Cd impurity in WC (P-6m2) (rich limits set by the pure elements or spontaneous vacancies, ignoring other compounds) was studied in optB86b-vdW on r2SCAN geometries (remark: the same calculation in r2SCAN missed its lab check), where its equilibrium activation energy Q for diffusion via W vacancies in the W-rich limit, measured from its lowest-energy site equals 9.71 eV and its C-rich equilibrium activation enthalpy of diffusion via V_W, with its most stable site as the zero of energy equals 9.22 eV.